formula, method, E_f [eV atom⁻¹], experiment
beta-InSe, rVV10, -0.5, "InSe (phase not stated): formation enthalpy = -28.2 kcal/mol (298 K, combustion calorimetry)"